crystal, symmetry, system, method, remark, result, measured
CB4Cl6O, R3m, at 1 GPa, GW (G0W0 from HSE06), -, calculated band gap 7.0 eV, -
C9H3Cl2NO2S, C2/c, at 1.5 GPa, r2SCAN+D4, -, calculated smallest direct gap 2.832 eV, -
Sc2Zr3Co2, No. 12, -, PET-OMat-S (machine-learned potential), -, shear modulus (Hill average) 30.08 GPa; Young's modulus (Hill average) 80.80 GPa; Poisson's ratio (Hill average) 0.343; longitudinal speed of sound in a polycrystal 4.652 km/s; transverse speed of sound in a polycrystal 2.275 km/s; elastic Debye temperature 281.9 K, -
CsTiS2, No. 160, -, MVS, -, net magnetic moment 0.2 μB/atom, -
AsCl3, No. 148, at 4 GPa, HSE06+D3, -, calculated band gap 4.4 eV, -
Mn3MoO6, No. 148, -, MACE-MPA-0 (machine-learned potential), -, elastic constant C44 47.88 GPa; Poisson's ratio (Hill average) 0.344; longitudinal speed of sound in a polycrystal 6.394 km/s; transverse speed of sound in a polycrystal 3.119 km/s; elastic Debye temperature 448.2 K, -
A15 Nb3Sn, -, "(110) plane strained biaxially by -3%, remaining dimensions unchanged", r2SCAN+SOC, "doubtful: the cells may differ in a second way, such as a distortion that only some of them made, so their differences needn't come from the stated change", density of states within about 0.2 eV of the Fermi level 1.188 states/eV per atom, -
CrPt5, No. 6, uniaxial strain ∥ [010]: +2.4%, HSE03, -, "density of states within about 0.4 eV of the Fermi level 0.652 states/eV per atom; largest spin moment on one atom 3.474 μB; energy relative to the unstrained cell 9.151 meV/atom; uniaxial stress, positive in tension 7.882 GPa", -
KNaCeCl6, No. 8, -, HSE06, -, calculated band gap 3.4 eV, -
Hf2GeSiO8, No. 82, -, MS2, -, mean electron effective mass 1.40 m_e, -
CaMgAu2Si2, P-3m1, on the lattice of CaMgPd2Si2, r2SCAN, -, mean distance to the nearest neighbour 2.625 Å; mean distance from the Au site to its 7 nearest neighbours 2.694 Å, -
Ag3In, I4/mmm, -0.8% uniaxial strain along [001], r2SCAN, -, mean transverse strain 0.343 %, -
Ir3Fe3Cu2, No. 65, "(001) biaxial strain, ε = -1.2%", PBEsol, -, "density of states within about 0.2 eV of the Fermi level 0.932 states/eV per atom; spin polarisation near the Fermi level 6.08 %; largest spin moment on one atom 2.553 μB; energy relative to the unstrained cell 3.887 meV/atom; mean in-plane stress, positive in tension -4.213 GPa", -
β-Nb2C, No. 162, uniaxial strain ∥ [11-20]: -1%, r2SCAN, -, calculated band gap 0.0 eV, "unstrained NbC0.5 (alloy, orthorhombic): band gap = 0 eV (a metal, no gap)"
Zr2InN MAX phase, -, under +2.25% shear between [0001] and [1-100], PET-OMat-S (machine-learned potential), -, energy relative to the unstrained cell 1.938 meV/atom; shear stress 1.597 GPa, -
MnV5B8, No. 5, "(100) plane strained biaxially by -1.5%, remaining dimensions unchanged", HSE06, -, net magnetic moment 0.2 μB/atom, -
Mg8SeTe7, Pmm2, -, r2SCAN, -, volume 33 Å³/atom, -
Ru3PtNiAl5, No. 99, under +4.5% shear between [001] and [100], HSEsol+SOC, -, density of states within about 0.2 eV of the Fermi level 0.230 states/eV per atom, -
Ca2Co3As4, No. 99, -, LAK, -, net magnetic moment 0.3 μB/atom, -
TiV2NbO8, No. 10, at 2.5 GPa, r2SCAN, -, net magnetic moment 0.2 μB/atom, -
CsRb3P2Br10, No. 25, -, DD-PBE0+SOC, -, calculated band gap 4.3 eV, -
In5AlP2As4, No. 99, uniaxial strain ∥ [110]: -2%, PBEsol, -, lattice constant a 3.882 Å; lattice constant c 16.73 Å; density 6.342 g/cm³; mean distance to the nearest neighbour 2.670 Å; shortest distance from Al to its first shell of neighbours 2.546 Å; longest distance from Al to its first shell of neighbours 2.778 Å, -
RbHg2AlTe4, No. 23, -, rSCAN, -, mean electron effective mass 0.24 m_e, -
Au3AlSbP, P21/m, -, TM, -, density of states within about 0.4 eV of the Fermi level 0.358 states/eV per atom, -